bare amorphous Al2O3, one impact of a neutral 25 eV Ar atom, at normal incidence, aiming point 0.1 Å from the highest-lying atom (O), impact line 0.10 Å from top O and 1.49 Å from Al 0.5 Å deeper than the top, slab temperature 0 K, at the maximum of the force on the projectile by r2SCAN molecular dynamics (remark: one trajectory, not a mean; a learned potential made the glass) → total force on the impinging particle 23.3 eV/Å, distance from the impinging particle to its closest oxygen neighbor 1.62 Å, instantaneous penetration depth of the projectile from the topmost host atom (negative above it) -1.27 Å
(100)-oriented silicon with 13.5 × 10¹⁴ fluorine atoms/cm² added to its bare p(2×2) asymmetric-dimer surface, one impact of a neutral 75 eV Ar atom, perpendicular incidence, impact site 0.1 Å from the centre of the largest hollow among the top atoms, path missing F (0.5 Å below the top) by 1.44 Å and Si (3.5 Å below the top) by 0.89 Å, slab temperature 0 K, at the time of peak projectile force by r2SCAN molecular dynamics (remark: one trajectory, not a mean) → total force on the impinging particle 104.7 eV/Å, distance from the impinging particle to its closest silicon neighbor 1.29 Å, projectile's kinetic energy 19.44 eV